When a (110) film of TeY5 (around 13 angstroms thick, outermost yttrium swapped out for lutetium) is calculated with v2-sregTM, the DOS within ~0.2 eV of EF is 1.395 states/eV per atom.
We ran TASK on C3N in Cmmm and found that its calculated ε(lowest unoccupied) − ε(highest occupied) is 0.000 eV.
When Pb substituting for Ti in B11 TiAu in P4/nmm (1 in 16) is calculated with MS-B86bl, the DOS within ~0.4 eV of EF is 0.587 states/eV per atom.
When Ag2Cu2Al3 in R3m is calculated with r2SCAN+SOC, the DOS within ~0.4 eV of EF is 0.259 states/eV per atom.
We ran PBEsol on neutral Ni on the Ca site in CaIn2LaNi4 in Pmm2, #25 (32-atom supercell, elemental reference states) and found that its defect formation enthalpy ΔHf is 2.22 eV.
When a sheet of NbS10Sn2Ti2 in C2/m, #12 (2-layer slab) is calculated with HSE06+D3(BJ) (remark: doubtful: the cells may differ in a second way, such as a distortion that only some of them made, so their differences needn't come from the stated change), the DOS within ~0.2 eV of EF is 0.109 states/eV per atom.
When Ag21Al2Sn in Immm, #71 is calculated with SOGGA, the DOS within ~0.4 eV of EF is 0.262 states/eV per atom.
We ran PBEsol on Ag substituting for Pd in O2PbPd in Imma, #74 (site fraction 1/8) and found that its DOS within ~0.4 eV of EF is 0.208 states/eV per atom.
When Al2Mo4TaW in R-3m, #166 is calculated with HSE06 (remark: doubtful: it includes the strain energy of another functional's geometry), the formation enthalpy is 0.00 eV/atom.
We ran PBEsol+U on Mg4O5V in I4/m, #87 (remark: not the ground state) and found that its maximum site-projected spin moment is 2.664 Bohr magnetons.
We ran PBEsol on AlMgSi3Sr in P3m1, #156 and found that its calculated energy gap is 0.00 eV.
We ran r2SCAN+SOC on the (11-20) face of GaPt3Sc4 in R-3m, #166 (11.6 Å thick) (remark: doubtful: it includes the strain energy of another functional's geometry) and found that its surface formation energy is 1.23 J m⁻².
We ran r2SCAN+SOC on neutral La on the Ru site in Ca2LaRuSr in P4/mmm, #123 (30-atom supercell, elemental reference states) (remark: doubtful: it includes the strain energy of another functional's geometry) and found that its defect formation enthalpy ΔHf is 1.66 eV.
We ran HISS on Sb substituting for P (site 3 of 5) in Mo8P5 in Pm, #6 (site fraction 1/10) and found that its DOS within ~0.4 eV of EF is 0.419 states/eV per atom.
When a neutral vacancy on the Ca sublattice in CaP2Pd2 in P2/m, #10 (30 atoms per supercell) is calculated with HSE06, the DOS within ~0.4 eV of EF is 0.239 states/eV per atom.
We ran MVS on CoFeMnPd8 in Cm, #8 and found that its calculated energy gap is 0.00 eV.